hybrid DFT (HSE06) run on HfSiO₄ (hafnium orthosilicate) [I4₁/amd], V_{Si} defect, charge +2, spin 2, about Cs symmetry, nucleus: O with 2 Hf at 2.08 to 2.13 Å and 1 O at 2.20 Å, with the most spin (remark: a lower, rearranged state exists; the state is in doubt) finished: ¹⁷O principal hyperfine coupling constant (smallest in magnitude) = 18.7 MHz, ¹⁷O HFC principal value A_ii (second largest in magnitude) = 18.8 MHz, largest-magnitude principal value of the ¹⁷O hyperfine tensor = -77.9 MHz, core correction A_1c to the ¹⁷O Fermi-contact hyperfine coupling = 27.7 MHz
r2SCAN molecular dynamics run on GaN(0001) with 0.75 ML Cl (three per four top-layer Ga atoms), one impact of a neutral 5 eV H atom, incident along the normal, aimed at a point 0.1 Å from the highest Ga atom, on a line that passes 1.78 Å from Cl 1.8 Å above the top and 1.85 Å from Cl 1.8 Å above the top, slab at 0 K, depths below the host's highest atom, negative above it (remark: one trajectory, not a mean) finished: depth z of the projectile 0.3 fs into the simulation = -4.16 Å, depth z of the projectile 2.3 fs into the simulation = -3.53 Å, depth z of the projectile 4.4 fs into the simulation = -2.90 Å, depth z of the projectile 6.5 fs into the simulation = -2.28 Å, depth z of the projectile 8.7 fs into the simulation = -1.65 Å, depth z of the projectile 11.4 fs into the simulation = -1.04 Å
DFT (r2SCAN) run on Ga₂O₃ with an amorphous structure, O atom (bonded to 3 Ga; 3.66 Å from the defect) at interstitial H (charge -1; as H on metal; nearest metals Ga at 1.6 Å, Ga at 2.3 Å, Ga at 3.0 Å, Ga at 3.1 Å and Ga at 3.2 Å) (remark: such values missed their lab check; a learned potential made the glass; usually not the lowest form at this charge) finished: oxygen-17 quadrupolar coupling C_Q = 4.86 MHz, asymmetry parameter of the nuclear quadrupole interaction = 0.71
harmonic transition-state theory on optB88-vdW//rev-vdW-DF2 run on reaction IrCp(CO)2* → Ir(cyclo[CCHCHCHCH])(CO)2* + H* on Ir(211) precovered with 7.7 CO per nm², 1.82 nm² cell (remark: the same calculation in rev-vdW-DF2 missed its lab check on clean surfaces' barriers; an adsorbate's ring lies on the surface, and has nearly left its metal; an adsorbed state may be short-lived; may be too fast, as any rise to the separated fragments isn't counted) finished: log10(k_f/s⁻¹) at 200 °C = 5.0, log10(k_f/s⁻¹) at 300 °C = 6.5, log10(k_f/s⁻¹) at 400 °C = 7.6
RPBE run on Sc diffusion in bulk hcp Ru (remark: the same calculation in r2SCAN missed its lab check) finished: energy barrier for migration of the pair formed by Sc on a Ru site and a Ru vacancy = 2.15 eV
rev-vdW-DF2//r2SCAN+rVV10 run on initially bare Nb(110), after adsorbing 3.3 H per nm², removal of one surface atom as Nb(g), 0.92 nm² cell (remark: not checked against measurements; an upper bound) finished: lowest removal energy found among the sites, with any ligands supplied by the surface = 8.67 eV
PBEsol on HSE06 geometries run on HfZrO4 [Pc], N on O's site next to Si on Hf's site, polar orthorhombic phase, Hf and Zr in alternate (001) planes, charge +2, spin 1/2, on the O site with 2 Hf and 2 Zr at a mean 2.19 Å, about C1 symmetry, nucleus: O with 1 N at 1.36 Å, 1 Zr at 2.15 Å and 1 Hf at 2.24 Å, 1.36 Å from the atom with the most spin finished: ¹⁷O isotropic hyperfine coupling constant = -10.4 MHz, ¹⁷O anisotropic hfi parameter (A∥ − a)/2 = -37.0 MHz, ¹⁷O quadrupolar coupling constant C_Q = -10.6 MHz, N↑ − N↓ in the atom's Voronoi cell = 0.218 electrons
hybrid DFT (HSE06) run on baddeleyite-type hafnium dioxide, Ba_{Hf}–Zr_{Hf} pair, charge -1, spin 1/2, about C1 symmetry, nucleus: Ba with 8 O at 2.38 to 3.28 Å, part of the defect, 4.43 Å from the atom with the most spin (remark: this charge is never the stable one; the isotropic part lacks core polarization) finished: isotropic ¹³⁷Ba hyperfine coupling a = 88.4 MHz, anisotropic ¹³⁷Ba hyperfine parameter b (A∥ = a + 2b) = 28.4 MHz
r2SCAN+rVV10 run on a 5-atom Ta cluster on α-cristobalite SiO2(101) with 2.4 OSiMe3 and 2.4 OH per nm², lowest form found, unreacted with the surface (remark: this method missed its lab check; an atom lies within the surface; may include a change of the surface itself; rests on an intact structure that is metastable against reacting with the surface) finished: E_b = [n E_adatom/slab − E_cluster/slab − (n − 1) E_slab]/n = 4.08 eV, single-atom removal energy, referenced to an isolated adatom on the surface = 5.90 eV
DFT (r2SCAN) run on initially bare Al(111), then modified (added H: 10.9 per nm²), recoil ejection of AlH from the surface, kick along the outward normal to the group AlH as a whole, which has 3 Al-Al and 3 Al-H bonds to the surface and whose Al lies 1.58 Å below the highest atom, 0.83 nm² cell at 0 K finished: mean Al-Al bond length between it and the surface before the kick = 2.98 Å, mean Al-H bond length between it and the substrate before the kick = 1.66 Å, Al-H interatomic distance within the group, before the kick = 1.58 Å, net Bader charge on the group before the kick = 1.49 e, Bader charge on the kicked Al atom before the kick = 2.18 e, average net atomic charge (Bader) per Al atom bonded to it before the recoil is applied = 0.49 e
r2SCAN-D4//ωB97X-D3(BJ) run on gas-phase ligand transfer Cu(acac)2 + SiCl₄ -> Cu(acac)Cl + SiCl₃OC(CH₃)(CHC(CH₃)(O)), acac: acetylacetonate (remark: not checked against measurements) finished: transition-state enthalpy at 298 K relative to the separated reactants, doublet path, step 2 of 2 = 34.8 kJ/mol
DFT-PBEsol run on W [Im-3m], randomly placed Mg atoms on W sites, 12.0 per 100 lattice sites finished: minimum Mg–Mg nearest-neighbor distance = 2.70 Å, closest Mg···W contact = 2.71 Å, minimum W–W nearest-neighbor distance = 2.57 Å